Simulation summary

The (001) face of GaCsS2-mC16 (thickness t = 8.3 Å) was studied in PBE, where its electron affinity (EA) equals 2.66 eV.
A 2D sheet of platinum(IV) sulfide [P-3m1, no. 164] (layer count 1) was studied in PBEsol, where its electron affinity (EA) equals 4.38 eV.
The (010) surface of TiPdSi2 [Pmc21] (4.8 Å film) was studied in PBEsol, where its electron affinity (EA) equals 4.57 eV.
The (010) surface of Al4PAs2Sb [Cm] (10.2 Å film) was studied in HSE06, where its electron affinity (EA) equals 4.39 eV.
Within PW91, a 2D sheet of HgPbTe2 [R3m, no. 160] (layer count 1) (remark: doubtful) is found to have an electron affinity (EA) of 4.67 eV.
Within LDA, the (11-20) face of AlGaAs2 [P3m1, no. 156] (thickness t = 12.0 Å) is found to have an electron affinity (EA) of 4.11 eV.
Within r2SCAN, the (11-20) face of Al2NP [P3m1, no. 156] (thickness t = 8.7 Å) is found to have an electron affinity (EA) of 3.74 eV.
The (110) face of Ga2InN3 [Cmc2_1, no. 36] (thickness t = 9.9 Å) was studied in SCAN, where its electron affinity (EA) equals 4.33 eV.
Within PBE, the (11-20) face of Ga2NP [P3m1, no. 156] (thickness t = 5.3 Å) is found to have an electron affinity (EA) of 4.44 eV.
Within RPBE+D3, a neutral Se vacancy (site 3 of 3) in a sheet of As4S3Se3 (30-atom cell) (remark: doubtful) is found to have an electron affinity (EA) of 4.09 eV.
Within PBE, the (100) face of CuBiSeO [P4/nmm, no. 129] (thickness t = 7.9 Å) is found to have an electron affinity (EA) of 3.77 eV.
Within rev-vdW-DF2, a 2D sheet of boron arsenide [P-6m2, no. 187] (layer count 1) is found to have an electron affinity (EA) of 4.28 eV.